Simulation summary

compound & space group & case & functional & result & measured \\
\hline
Heusler MnCo2Si & Fm-3m & at 7.5 GPa & PBE & magnetic moment 1.25 μB/atom & MnCo2Si (L2_1 Heusler, Fm-3m) at ambient pressure: saturation moment per atom 1.25 μB \\
NbW$_2$Mo$_2$Si$_{10}$ & Fmmm & +0.8% biaxial strain parallel to (100) & PBEsol & electronic density of states near the Fermi level (within about 0.4 eV) 0.219 states/eV per atom; strain energy E$_s$ 2.874 meV/atom; average in-plane stress (σ$_{xx}$ + σ$_{yy}$)/2 (tensile > 0) 4.283 GPa & - \\
BaIn$_2$ & P4/nmm & [110] axis strained uniaxially by -3% & r2SCAN & softest optical mode frequency at q = 0 (negative if unstable) 49.60 cm-1 & - \\
LaAgSb$_2$ & P4/nmm & - & PBEsol & mean atomic volume 25.5 Å3/atom & - \\